perovskite CaTiO3 with 2 Gd for Ca and 1 Ca vacancy in 8 formula units, lowest arrangement found, stress-free, space group Pm, pseudocubic axes a ≤ b ≤ c by LDA (remark: not checked against measurements; the perovskite cell's tilts and polarity may come from its cation order; the cell is polar, so this may be a frozen ferroelectric's response; includes local shifts around the defects) → ionic polarisation using formal charges 16.5 μC/cm2
Ba-alloyed SrTiO₃ perovskite with 4 Ba on the Sr sublattice per 8 formula units, one quasi-random cell, (111) film at 0% biaxial strain, space group Cc, pseudocubic axes a ≤ b ≤ c by PBEsol (remark: not checked against measurements; for one orientation of the dopants; the cell is polar, so this may be a frozen ferroelectric's response; omits the quantum motion that keeps real SrTiO3 non-polar; includes local shifts around the defects) → ionic polarisation using formal charges 18.6 μC/cm2
Ruddlesden-Popper Sr₅Ti₄O₁₃ with 1 Sr replaced by K and 1 Ti replaced by Ta per 2 formula units, lowest-energy arrangement found, stress-free, space group C2, axes of the ideal Ruddlesden-Popper cell with a ≤ b by r2SCAN+rVV10 (remark: not checked against measurements; the cell is polar, so this may be a frozen ferroelectric's response; includes local shifts around the defects) → ionic polarisation using formal charges 4.9 μC/cm2
oxygen-deficient Al-doped rutile TiO₂ (2 Ti-site Al and 1 O vacancy in 8 f.u.), lowest-energy ordering sampled, (101) thin film, 50% of the misfit with MoO₂ accommodated elastically, P1 structure, undistorted rutile axes by LDA (remark: not checked against measurements; the film keeps a shear from its dopants' order; undoped rutile TiO2 comes out much too soft; includes local shifts around the defects) → ionic polarisation using formal charges 15.0 μC/cm2
rutile TiO₂ supercell (16 formula units) with 1 Ga and 1 V substituting for Ti atoms, stress-free Cm structure, most stable atomic arrangement found, ideal rutile cell setting (a ≤ b) by r2SCAN+rVV10 (remark: not checked against measurements; the cell is polar, so this may be a frozen ferroelectric's response; undoped rutile TiO2 comes out much too soft; includes local shifts around the defects) → ionic polarisation using formal charges 8.3 μC/cm2
(110) SrTiO₃/SrHfO₃ perovskite SL, (m, n) = (1, 3) cation planes, stress σ = 0, SG P21, apc ≤ bpc by PBEsol (remark: not checked against measurements; the cell is polar, so this may be a frozen ferroelectric's response; omits the quantum motion that keeps real SrTiO3 non-polar) → ionic polarisation using formal charges 7.4 μC/cm2
RP-phase Sr₅Ti₄O₁₃ with 1 Ca_Sr per 2 f.u., stress-free, space group P1, the ideal Ruddlesden-Popper cell's axes a ≤ b by LDA (remark: not checked against measurements; the cell is polar, so this may be a frozen ferroelectric's response; includes local shifts around the defects) → ionic polarisation using formal charges 2.7 μC/cm2
perovskite-type CaTiO₃ with 1 Zn on the Ti sublattice and 1 vacancy on the O sublattice per 8 formula units, lowest-energy config. found, stress = 0, SG P1, pseudocubic a ≤ b ≤ c by PBEsol (remark: not checked against measurements; the cell is polar, so this may be a frozen ferroelectric's response; includes local shifts around the defects) → ionic polarisation using formal charges 7.3 μC/cm2
perovskite CaTiO₃:Zn,La (1 Zn_Ti + 2 La_Ca per 8 f.u.), lowest-energy config. found, stress = 0, SG P1, pseudocubic a ≤ b ≤ c by PBEsol (remark: not checked against measurements; the perovskite cell's tilts and polarity may come from its cation order; the cell is polar, so this may be a frozen ferroelectric's response; includes local shifts around the defects) → ionic polarisation using formal charges 9.7 μC/cm2
perovskite BaTiO₃:La,Al (3 La_Ba + 3 Al_Ti per 8 f.u.), solid solution modeled by a single SQS, zero applied stress, Cm space group, a ≤ b ≤ c in pseudocubic notation by PBEsol (remark: not checked against measurements; the cell is polar, so this may be a frozen ferroelectric's response; includes local shifts around the defects) → ionic polarisation using formal charges 3.2 μC/cm2
rutile TiO₂ supercell (16 formula units) with 1 Nd and 1 Ta substituting for Ti atoms, stress-free Cm structure, most stable atomic arrangement found, ideal rutile cell setting (a ≤ b) by PBEsol (remark: not checked against measurements; the rutile cell is partly reconstructed; the rutile cell can't hold a distortion that may lower it; the cell is polar, so this may be a frozen ferroelectric's response; undoped rutile TiO2 comes out much too soft; includes local shifts around the defects) → ionic polarisation using formal charges 16.9 μC/cm2